Calculated properties

| Formula | Space group | Case | Functional | Remark | Result |
|---|---|---|---|---|---|
| SnSTe | P-6m2 | - | PBE+D3(BJ) | - | N(E) within ~0.2 eV of E_F 0.425 states/eV per atom |
| L12 LaSn3 | Pm-3m | +1.5% uniaxial strain along [001] | PBEsol | doubtful | N(E) within ~0.2 eV of E_F 0.598 states/eV per atom; mean carrier speed at the Fermi energy 6.094 10⁵ m/s |
| Al2Sn | #139 | - | r2SCAN | doubtful | N(E) within ~0.2 eV of E_F 0.391 states/eV per atom; mean carrier speed at the Fermi energy 13.09 10⁵ m/s |
| VAsBr | P3m1 | -1% uniaxial strain along [1-100] | optB88-vdW | - | N(E) within ~0.2 eV of E_F 0.711 states/eV per atom; mean carrier speed at the Fermi energy 2.224 10⁵ m/s; spin polarization ratio near the Fermi energy 20.94 %; maximum local spin moment 0.676 μB |
| Mo2N4WZr | #10 | uniaxial strain ∥ [010]: +1.5% | LAK | - | N(E) within ~0.2 eV of E_F 0.451 states/eV per atom |
| NTa2 | #141 | - | r2SCAN | - | N(E) within ~0.2 eV of E_F 0.362 states/eV per atom |
| ordered Zr0.5Ti0.5Si | #65 | fixed NbTiSi2 cell | r2SCAN | - | N(E) within ~0.2 eV of E_F 0.539 states/eV per atom |
| As2PtZn | #160 | - | PBE | - | N(E) within ~0.2 eV of E_F 0.533 states/eV per atom; mean carrier speed at the Fermi energy 5.667 10⁵ m/s |
| rock-salt NTi | - | - | LDA | - | N(E) within ~0.2 eV of E_F 0.394 states/eV per atom; mean carrier speed at the Fermi energy 7.451 10⁵ m/s |
| GeSi3Ti2V2 | #6 | uniaxial strain ∥ [100]: +2.4% | optB88-vdW | - | N(E) within ~0.2 eV of E_F 0.707 states/eV per atom |
| CdAg2Sn | Fm-3m | on the lattice of ZnAg2Sn | LDA | - | N(E) within ~0.2 eV of E_F 0.309 states/eV per atom; mean carrier speed at the Fermi energy 10.38 10⁵ m/s |
| Mo3Nb2 | #139 | - | r2SCAN | - | N(E) within ~0.2 eV of E_F 0.524 states/eV per atom |
| Co2NiSi6 | #139 | +2.4% biaxial strain parallel to (001), zero out-of-plane strain | PBE | - | N(E) within ~0.2 eV of E_F 0.280 states/eV per atom; strain energy 16.45 meV/atom; mean in-plane stress (negative in compression) 7.789 GPa |
| HfZrSe4 | P4/mmm | - | PBE | doubtful | N(E) within ~0.2 eV of E_F 0.336 states/eV per atom |
| Se2SnTe2Ti | - | sheet, fixed HfSnSe2Te2 cell | rev-vdW-DF2 | - | N(E) within ~0.2 eV of E_F 0.346 states/eV per atom |
| Ag2O4SnZn | #164 | - | PBE | - | N(E) within ~0.2 eV of E_F 0.603 states/eV per atom |
| CCu3Se | #38 | uniaxial strain ∥ [010]: +1.6% | PBE | - | N(E) within ~0.2 eV of E_F 0.495 states/eV per atom; strain energy 0.610 meV/atom; applied uniaxial stress (σ > 0 for tension) 0.770 GPa |
| AlCr2CuSe6 | #146 | - | PBEsol | - | N(E) within ~0.2 eV of E_F 0.554 states/eV per atom; spin polarization ratio near the Fermi energy 51.70 %; maximum local spin moment 2.521 μB |
| A15 AuZr3 | - | - | r2SCAN | - | N(E) within ~0.2 eV of E_F 0.905 states/eV per atom |
| Ag3Sb | Pmm2 | - | PBEsol | - | N(E) within ~0.2 eV of E_F 0.275 states/eV per atom; mean carrier speed at the Fermi energy 9.301 10⁵ m/s |
| InNi2Sb | #31 | uniaxial ε_[010] = -3%, ε_⊥ = 0 | PBEsol | - | N(E) within ~0.2 eV of E_F 0.339 states/eV per atom; strain energy 7.936 meV/atom; applied uniaxial stress (σ > 0 for tension) -5.227 GPa |
| B4FeNi3 | #8 | - | PBE | - | N(E) within ~0.2 eV of E_F 0.370 states/eV per atom; spin polarization ratio near the Fermi energy 13.68 %; maximum local spin moment 0.721 μB |
| Hf2Si2PBr | P4mm | on the lattice of Hf2Si2PCl | PBE | doubtful | N(E) within ~0.2 eV of E_F 0.175 states/eV per atom |
| ordered Ga0.5In0.5Sb | #156 | (0001) biaxial strain, ε = -2% | LDA | - | N(E) within ~0.2 eV of E_F 0.034 states/eV per atom; mean in-plane stress (negative in compression) -2.314 GPa |